DFT results

crystal, system, functional, remark, quadrupole coupling C_Q of ⁶⁷Zn [MHz]
amorphous InGaZnO4 of low density (5.53 g/cm³), "Zn atom (bonded to 4 O; 2.97 Å from the defect) at interstitial H (charge -1; as H on metal; nearest metals Zn at 1.6 Å, Ga at 2.0 Å, Zn at 3.0 Å, Zn at 3.1 Å and In at 3.2 Å)", LAK on r2SCAN geometries, such values missed their lab check; a learned potential made the glass; usually not the lowest form at this charge, -21.9